DFT results

DD-PBE0 predicts that interstitial O in amorphous InGaZnO4 (cooling rate of 270 × 10¹² K/s) (at a site where it rests at charge 0 as a peroxide ion, with O bonded to In at 2.17 Å, In at 2.23 Å, In at 2.24 Å, and O bonded to Ga at 1.90 Å, In at 2.25 Å, Fermi level at the conduction band minimum, against ½O2) (remark: a learned potential made the glass; not checked against measurements, and a related check on crystals missed; a single hole may be bound too weakly; one site in one model; a lower form of another sort isn't counted) has a ΔEf (charge -1) of -0.12 eV.

optB88-vdW//rev-vdW-DF2 gives the H-transfer step from adsorbed CH3CCH to the Cu(111) surface, CH3CCH* → CH2CCH* + H* (remark: not checked against measurements) a reaction energy with each species adsorbed separately of 0.80 eV.

ωB97X-D3(BJ) predicts that gaseous WO2H2⁺ (doublet, cation of: dihydridodioxotungsten) has a zero-point vibrational energy of 0.549 eV, a smallest harmonic wavenumber of 230 cm-1 and a highest harmonic frequency of 2120 cm-1.

r2SCAN predicts that a Ga atom (neighbours O at 1.85, 1.88 and 1.91 Å; nearest metal Ga at 3.00 Å; 2.28 Å from the defect) with the most spin in its sphere at an O vacancy holding one H (charge 0; as H on metal; the missing O was bonded to 1 In, 1 Ga and 1 Zn; nearest metals In at 1.9 Å, Zn at 2.1 Å, Ga at 2.3 Å, In at 3.3 Å and In at 3.4 Å) in amorphous 2:3:1 indium-gallium-zinc oxide (remark: not checked against measurements; a learned potential made the glass; it may ionize in a larger cell; this method's Ga and In couplings were 30 to 70% too small in two measured radicals; the isotropic part lacks core polarization; this form is never the stable one in HSE06) has a Ga-69 isotropic HFCC of 3378 MHz, a smallest-magnitude ⁶⁹Ga A-tensor principal value of 3298 MHz, a ⁶⁹Ga hyperfine tensor eigenvalue of second-largest magnitude of 3299 MHz and a gallium-69 principal hyperfine parameter A of largest magnitude of 3537 MHz.

HSE06 on r2SCAN geometries predicts that an O atom (bonded to 3 In at 2.08 to 2.21 Å) in amorphous form of In2O3 (defect-free, quenched sample 2) (remark: such values missed their lab check; a learned potential made the glass) has a ¹⁷O quadrupolar coupling constant C_Q of 6.00 MHz.

HSE06 predicts that a single Mo atom adsorbed on a suspended 2H-MoTe2 monolayer (remark: a charge is only barely stable) has a highest accessible stable charge state q of 1 e and a minimum stable defect charge q_min of -1 e.

rev-vdW-DF2 gives one Ta atom filling a single Mo vacancy 1.1 Å beneath the Si-terminated (112) facet of tetragonal-phase MoSi2 (remark: this method missed its lab check on pure metals) an E_sub (Ta replacing Mo, solid Ta and Mo as references) of 0.30 eV and a seg. energy (ref. like site at depth 5.0 Å, negative favors this site) of -0.21 eV.

r2SCAN+rVV10 predicts that a slab model of the monoclinic HfO2 (011) surface (P21/c, free-standing, 8 cation layers) (with 5 H2O taken up on each face per 37 Å² cell) (remark: not checked against measurements) has an interlayer relaxation between cation layers 1 and 2 relative to the bulk (numbered from the surface, averaged over both faces) of 3.8 %, an interlayer relaxation between cation layers 2 and 3 relative to the bulk (numbered from the surface, averaged over both faces) of -1.2 %, an interlayer relaxation between cation layers 3 and 4 relative to the bulk (numbered from the surface, averaged over both faces) of 2.2 % and an interlayer relaxation between cation layers 4 and 5 relative to the bulk (numbered from the surface, averaged over both faces) of -0.5 %.

PBEsol gives the asymmetric 52.2° grain boundary (3 -4 0)/(2 -11 10) (Σ75) in fcc Au (remark: not checked against measurements; sensitive to the k-points; may depend on the cell's size) a grain boundary energy of 0.51 J/m².

RPBE on r2SCAN geometries predicts that carbon-site platinum (Pt(C)) in cubic titanium(IV) carbide (space group Fm-3m, No. 225) (remark: not checked against measurements) has an E_sol(Pt), μ_Pt = E_bulk(Pt), μC = E(diamond) of 4.49 eV.

rev-vdW-DF2 predicts that the reaction CH3C(C)CHC(CH2)CH3* + O* → CH3C(C)CHC(CH)CH3* + OH* on Ru(0001) (remark: not checked against measurements) has a reaction energy with each species adsorbed separately of 0.22 eV.

transition-state theory on ωB97M(2)//PBE0-D3(BJ) gives the gas-phase reaction GeMe3(NiPr2) → GeHMe3 + iPrN=CMe2 (remark: not checked against measurements) a decadic logarithm of k∞ in s⁻¹ at a temperature of 200 °C of -19.9, a decadic logarithm of k∞ in s⁻¹ at a temperature of 300 °C of -14.1 and a decadic logarithm of k∞ in s⁻¹ at a temperature of 400 °C of -10.1.

r2SCAN ΔSCF predicts that nitrogen-site phosphorus (P(N)) in wurtzite aluminium nitride (charge 0, atom: Al with 3 N at 1.87 to 1.88 Å and 1 P at 2.18 Å, 2.2 Å from the defect) (remark: such values missed their lab check, which had only other elements) has a ΔBE(Al 2p) vs. defect-free bulk of -0.50 eV, an Al 2p BE shift due to initial-state effects, relative to the perfect lattice of -0.28 eV and a final-state contribution to the Al 2p core-level shift relative to the perfect crystal of -0.22 eV.

r2SCAN-D4//ωB97X-D3(BJ) gives the gas-phase DEA reaction CHFCl2 + e⁻ → CHFCl⁻ + Cl (remark: not checked against measurements) a reaction threshold energy from thermochemistry at 0 K of 2.35 eV.

r2SCAN-D4//ωB97X-D3(BJ) gives the gas-phase dissociative electron attachment e⁻ + n-C3F7OCH3 → C2F5⁻ + CH3OCF2 (parent molecule: heptafluoropropyl methyl ether) (remark: not checked against measurements) a reaction threshold energy from thermochemistry at 0 K of 1.94 eV.

ωB97M-V//ωB97X-D3(BJ) predicts that the Br⁻ + ZrClBr2 dissociation channel of isolated ZrClBr3⁻ (remark: not checked against measurements) has a ΔE_diss(0 K) of 2.72 eV.

r2SCAN+rVV10 predicts that single Ru atom on freestanding InSe monolayer with one Se vacancy in the top Se layer (at the transition state for passing through) has an out-of-plane position relative to the sheet center plane of -3.87 Å, a Bader charge on the Ru atom of 0.43 e, a Hirshfeld-partitioned spin magnetization on Ru of 2.51 μB, a net spin moment of 4 μB, a d_min(Ru–Se) of 2.53 Å and a deformation energy, E_def, of the 2D sheet of 0.71 eV.

HSE06-D3(BJ)//r2SCAN+rVV10 predicts that the reaction C3H9Si* + H2 → C3H10Si + H* at a full inhibitor layer of hexamethyldisilazane (bound by SiMe3(NHSiMe3) + H* → SiC3H9* + SiC3H11N; 2.7 per nm²) on a-Al2O3 (7.2 OH/nm²) (1.11 nm² cell) (remark: r2SCAN+rVV10 missed its lab check on layers' densities and losses; one patch of a glass that a learned potential made; the slab has a lower form) has an activation barrier relative to the adsorbed state of 2.15 eV, an energy of the transition state with respect to the separated reactants of 2.08 eV, a ΔE_rxn (separated reactants → adsorbed products) of 0.98 eV, a reaction energy between isolated reactants and isolated products of 1.39 eV and an energy required to desorb the gaseous product of 0.40 eV.

r2SCAN+rVV10 predicts that the reaction OH* + pyrrole → NC4H4* + H2O on methylated amorphous SiO2 (a model of SiOCH), with 2.8 Si-CH3 and 1.4 OH per nm² (1.45 nm² cell) (remark: not checked against measurements; one patch of a glass that a learned potential made; the slab may have a lower form) has a ΔE_rxn (separated reactants → adsorbed products) of 0.01 eV, a reaction energy between isolated reactants and isolated products of 0.39 eV and an energy required to desorb the gaseous product of 0.38 eV.

scalar-relativistic ωB97M-V gives the neon–scandium neutral-atom pair in isolation (lowest electronic state found, head-on collision, by centre-of-mass energy) (remark: not checked against measurements) a minimum internuclear distance at a collision energy of 1000 eV of 0.3945 Å and a minimum internuclear distance at a collision energy of 3000 eV of 0.241 Å.

r2SCAN+rVV10//rev-vdW-DF2 gives SiFN(CH3)2(ads) → SiN(CH3)2(ads) + F(ads) on CoSi(100) with mixed Co/Si termination (remark: not checked against measurements; the slab's lower magnetic state isn't used) a reaction energy with each species adsorbed separately of 0.79 eV.

r2SCAN-D4//ωB97X-D3(BJ) predicts that the gas-phase silylation Ir(acac)(cod) + SiH4 → Ir(SiH3)(cod) + Hacac (Hacac: acetylacetone (enol), acac: acetylacetonate, cod: 1,5-cyclooctadiene) (remark: not checked against measurements) has a ΔHTS (298 K, singlet, step 1 of 2, vs. separated reactants) of 14.5 kJ/mol.

r2SCAN+rVV10 predicts that Sn on S's site in wurtzite CdS (space group P63mc) (remark: this charge state isn't settled) has a dNN(Sn–S) at q = +4 of 2.64 Å, an off-center displacement of Sn (charge state +4) of 1.76 Å, a dNN(Sn–S) at q = +2 of 2.53 Å and an off-center displacement of Sn (charge state +2) of 2.13 Å.

HSE06-D3(BJ)//r2SCAN+rVV10 gives the etch step (*Ge)2SiCl2 + Cl2(g) → (*Ge)SiCl3 + *GeCl (Cl2 breaking the Si-Ge back bond; once the site has reacted with 1 Cl2; Ge in place of two of the site's Si neighbours) on dimer-reconstructed Si(100)-(2×1) surface with each dimer atom capped by one Cl (1.18 nm² cell) (remark: r2SCAN+rVV10 missed its lab check on barriers; a lower path may exist; includes the strain of a crowded layer) an Ea from the adsorbed state of 0.59 eV, an ETS − E_separated reactants of 0.41 eV, a reverse activation energy of 2.87 eV and a maximum energy climb along the reaction path, from any state to a later one of 0.59 eV.

ωB97X-D3(BJ) gives gaseous CaO⁻ (doublet, anion of: calcium monoxide) a distance between Ca and O of 1.875 Å.

RPBE//rev-vdW-DF2 predicts that the H-transfer step from adsorbed BH2N(CH3)2 to the Mo(110) surface, BH2N(CH3)2* → BHN(CH3)2* + H* has a barrier height from the adsorbed reactant to the transition state of 0.45 eV and an ETS − E(gas-phase reactant) of -0.90 eV.

PBEsol gives indium- and tungsten-doped TiO2 anatase (2 In and 1 W in place of titanium in 8 formula units) (lowest arrangement found, stress-free, space group P1, the ideal anatase cell's axes a ≤ b, single domain at 0 K and fixed strain) (remark: the same calculation in r2SCAN+rVV10 missed its lab check; the cell is polar, so this may be a frozen ferroelectric's response) a directionally averaged static relative permittivity εr of 42.8, a static relative permittivity along the a axis of 40.0, a static permittivity εb of 67.9 and a static k value in the c direction of 20.5.

harmonic transition-state theory on optB88-vdW//rev-vdW-DF2 gives dissociation of adsorbed AlH2(N(CH3)3) into adsorbed AlH(N(CH3)3) and an adsorbed H atom on the (111) surface of Ir (remark: the same calculation in rev-vdW-DF2 missed its lab check on barriers) a decadic logarithm of the forward rate coefficient in s⁻¹ at 200 °C of 12.1, a decadic logarithm of the forward rate coefficient in s⁻¹ at 300 °C of 12.3 and a decadic logarithm of the forward rate coefficient in s⁻¹ at 400 °C of 12.5.

r2SCAN gives an O atom (bonded to 2 Ga and 1 Zn; 3.21 Å from the defect) at an O vacancy holding one H (charge +1; as H on metal; the missing O was bonded to 1 In and 2 Zn; nearest metals Zn at 1.8 Å, Zn at 1.9 Å, In at 2.8 Å, Zn at 2.8 Å and Zn at 3.3 Å) in amorphous 1:1:2 indium-gallium-zinc oxide (remark: such values missed their lab check; a learned potential made the glass) a ¹⁷O quadrupolar coupling constant C_Q of 3.88 MHz and an asymmetry parameter of the nuclear quadrupole interaction of 0.68.

ωB97M-V//ωB97X-D3(BJ) gives the abstraction SiH3N(CH3)2(g) + H(g) → SiH2N(CH3)2(g) + H2(g) an Eckart tunnelling correction κ for the highest-energy TS at 100 °C of 1.5, an Eckart tunnelling correction κ for the highest-energy TS at 200 °C of 1.3, an Eckart tunnelling correction κ for the highest-energy TS at 300 °C of 1.2 and an Eckart tunnelling correction κ for the highest-energy TS at 400 °C of 1.1.

ωB97M-V//ωB97X-D3(BJ) predicts that gaseous HfCl4(PH3) (name: tetrachloro(phosphine)hafnium) (remark: not checked against measurements) has a vertical IE of 10.55 eV, an adiabatic IE of 9.72 eV, an electron affinity at the fixed neutral geometry of 0.64 eV, an electron affinity E(optimized neutral) − E(optimized anion) of 1.08 eV and a vertical detachment energy of the anion of 1.85 eV.

r2SCAN-D4//ωB97X-D3(BJ) gives the gas-phase dissociative ionization e⁻ + GaMe(SH) → Ga(SH) + CH3⁺ + 2 e⁻ (remark: not checked against measurements) a reaction threshold energy from thermochemistry at 0 K of 11.33 eV.